First-principles data

Compound	System	Functional	Remark	Result
a parallel bilayer of PtS2 on H-MoTe2 in AbA CaB stacking	sites lettered from the bottom, anions in capitals, strained to a common lattice	HSE06-D3(BJ) on r²SCAN+rVV10 geometries	not checked against measurements	dipole potential step (upper vacuum relative to lower vacuum) -126.4 mV
AbC AcB-stacked antiparallel bilayer PtSe2	out-of-plane pressure of 1 GPa, stacking labeled bottom to top, anions in uppercase	optB86b-vdW	not checked against measurements	dipole potential step (upper vacuum relative to lower vacuum) 97.6 mV; ω_shear (rigid layers) 20.9 cm-1; LB mode frequency (rigid-layer approximation) 33.2 cm-1; interlayer electrostatic potential difference (top minus bottom, averaged over each layer's atoms) 83.3 mV
R-type WS2/MoS2 heterobilayer (WS2 on top) with AbA BcB stacking	stacking order: bottom → top, anions: uppercase, in-plane lattices: strained to match	optB86b-vdW	not checked against measurements	dipole potential step (upper vacuum relative to lower vacuum) -22.9 mV; ω_shear (rigid layers) 19.5 cm-1; LB mode frequency (rigid-layer approximation) 32.9 cm-1
parallel bilayer of SnS2 on H-MoTe2 in AbA CaB stacking	stacking order: bottom → top, anions: uppercase, in-plane lattices: strained to match	HSE06-D3(BJ) on r²SCAN+rVV10 geometries	not checked against measurements	dipole potential step (upper vacuum relative to lower vacuum) 40.0 mV
5-layer stack of WSe2 in AbA CaC BcB CbC BcB stacking	stacking notation starts at the bottom, capitals mark anions	HSE06-D3(BJ) on r²SCAN+rVV10 geometries	not checked against measurements	dipole potential step (upper vacuum relative to lower vacuum) 90.6 mV; 2D polarization Pz (+z upward, normal to the layers) 0.802 pC/m
SnS2 on ZrS2 (antiparallel heterobilayer, AbC AcB stacking)	stacking order: bottom → top, anions: uppercase, in-plane lattices: strained to match	HSE06-D3(BJ) on r²SCAN+rVV10 geometries	not checked against measurements	dipole potential step (upper vacuum relative to lower vacuum) 11.8 mV
parallel bilayer of CdI2-type CaCl2 on InSe in AbbA BcA stacking	stacking order: bottom → top, anions: uppercase, in-plane lattices: strained to match	rev-vdW-DF2	not checked against measurements	dipole potential step (upper vacuum relative to lower vacuum) 123.5 mV; ω_shear (rigid layers) 16.3 cm-1; LB mode frequency (rigid-layer approximation) 31.9 cm-1
5-layer stack of BN in Ab Bc Cb Bc Ca stacking	stacking notation starts at the bottom, capitals mark anions	HSE06-D3(BJ) on r²SCAN+rVV10 geometries	not checked against measurements	dipole potential step (upper vacuum relative to lower vacuum) 228.4 mV; 2D polarization Pz (+z upward, normal to the layers) 2.022 pC/m
AbA CaC-stacked van der Waals heterostructure of monolayer WSSe (S-W-Se, S side down) on monolayer WSe2	stacking order: bottom → top, anions: uppercase, in-plane lattices: strained to match	HSE06-D3(BJ) on r²SCAN+rVV10 geometries	not checked against measurements	dipole potential step (upper vacuum relative to lower vacuum) 743.0 mV
5-layer stack of WS2 in AbA CaC AcA BaB AbA stacking	stacking notation starts at the bottom, capitals mark anions	HSE06-D3(BJ) on r²SCAN+rVV10 geometries	not checked against measurements	dipole potential step (upper vacuum relative to lower vacuum) 98.3 mV; 2D polarization Pz (+z upward, normal to the layers) 0.870 pC/m
a bilayer of α-In2Se3-type Ga2Se3 (fourfold side down) midway between AbBcA BcCaB and AbBcA CaAbC stacking	sites lettered from the bottom, anions in capitals	optB86b-vdW	not checked against measurements; rough, as the gap is nearly or fully closed	dipole potential step (upper vacuum relative to lower vacuum) -2013.8 mV
a bilayer of α-In2Se3 (fourfold side down) on α-In2Se3 (fourfold side up) in AcBbA BcCaB stacking	under a vertical pressure of 2 GPa, sites lettered from the bottom, anions in capitals	optB86b-vdW	not checked against measurements; a layer's own planes slip at some shifts, so it may keep its form only by symmetry	dipole potential step (upper vacuum relative to lower vacuum) -16.5 mV; ω_shear (rigid layers) 17.7 cm-1; LB mode frequency (rigid-layer approximation) 31.1 cm-1; interlayer electrostatic potential difference (top minus bottom, averaged over each layer's atoms) -16.3 mV
parallel bilayer of H-WTe2 on H-MoTe2 in AbA AbA stacking	stacking order: bottom → top, anions: uppercase, in-plane lattices: strained to match	HSE06-D3(BJ) on r²SCAN+rVV10 geometries	not checked against measurements	dipole potential step (upper vacuum relative to lower vacuum) 13.5 mV
an antiparallel bilayer of MoSe2 on WSe2 in AbA BaB stacking	sites lettered from the bottom, anions in capitals, strained to a common lattice	HSE06-D3(BJ) on r²SCAN+rVV10 geometries	not checked against measurements	dipole potential step (upper vacuum relative to lower vacuum) -27.6 mV
antiparallel bilayer of GaSe-type AlS on H-MoTe2 in AbA AccA stacking	stacking order: bottom → top, anions: uppercase, in-plane lattices: strained to match	rev-vdW-DF2	not checked against measurements	dipole potential step (upper vacuum relative to lower vacuum) 19.3 mV
antiparallel bilayer of SnSe2 on ZrSe2 in AbC CbA stacking	stacking order: bottom → top, anions: uppercase, in-plane lattices: strained to match	HSE06-D3(BJ) on r²SCAN+rVV10 geometries	not checked against measurements	dipole potential step (upper vacuum relative to lower vacuum) 62.5 mV
AbC AcB-stacked antiparallel bilayer SnS2	under -2% biaxial strain, stacking listed bottom to top, anions in uppercase	HSE06-D3(BJ) on r²SCAN+rVV10 geometries	not checked against measurements	dipole potential step (upper vacuum relative to lower vacuum) 1.4 mV
parallel bilayer of PtSe2 on ZrS2 in AbC CaB stacking	stacking order: bottom → top, anions: uppercase, in-plane lattices: strained to match	optB86b-vdW	not checked against measurements	dipole potential step (upper vacuum relative to lower vacuum) 176.4 mV
a bilayer of H-WSTe (Te-W-S from the bottom) on WSe2 in AbA BaB stacking	sites lettered from the bottom, anions in capitals, strained to a common lattice	optB86b-vdW	not checked against measurements	dipole potential step (upper vacuum relative to lower vacuum) -1308.0 mV; ω_shear (rigid layers) 17.1 cm-1; LB mode frequency (rigid-layer approximation) 26.4 cm-1
parallel bilayer of SnS2 on GaS midway between AbbA BcA and AbbA CaB stacking	stacking order: bottom → top, anions: uppercase, in-plane lattices: strained to match	HSE06-D3(BJ) on r²SCAN+rVV10 geometries	not checked against measurements	dipole potential step (upper vacuum relative to lower vacuum) -5.8 mV
bilayer of WSSe (Se-W-S from the bottom) on MoSSe (Se-Mo-S from the bottom) in AbA BcB stacking	stacking order: bottom → top, anions: uppercase, in-plane lattices: strained to match	HSE06-D3(BJ) on r²SCAN+rVV10 geometries	not checked against measurements	dipole potential step (upper vacuum relative to lower vacuum) -1488.2 mV
antiparallel bilayer of ZrS2 on GaSe midway between AbbA BaC and AbbA CbA stacking	stacking order: bottom → top, anions: uppercase, in-plane lattices: strained to match	HSE06-D3(BJ) on r²SCAN+rVV10 geometries	not checked against measurements	dipole potential step (upper vacuum relative to lower vacuum) -30.5 mV
AbC AcB-stacked antiparallel bilayer HfSe2	out-of-plane pressure of 1 GPa, stacking labeled bottom to top, anions in uppercase	HSE06-D3(BJ) on r²SCAN+rVV10 geometries	not checked against measurements	dipole potential step (upper vacuum relative to lower vacuum) 61.3 mV
parallel bilayer of PtSe2 on SnS2 in AbC CaB stacking	stacking order: bottom → top, anions: uppercase, in-plane lattices: strained to match	HSE06-D3(BJ) on r²SCAN+rVV10 geometries	not checked against measurements	dipole potential step (upper vacuum relative to lower vacuum) -46.2 mV